Computed values

Within RPBE ΔSCF on r²SCAN+rVV10 geometries, a surface Ta atom (bonded to 5 N, and to C of the adsorbate; 0.5 Å below the adsorbate-free surface's top heavy atom; one of 2 alike) beside intact adsorbed C2H4 on bare, distorted (100) surface of cubic TaN (adsorption density 0.65 nm⁻²) (remark: its lab check passed, but had no case like this; the thin slab distorts; the surface is metastable, as it has a lower form; the slab is probably too thin, so it may be 0.4 eV off) is found to have a binding energy offset of the tantalum 4f7/2 photoemission peak from the substrate's own peak of -0.42 eV.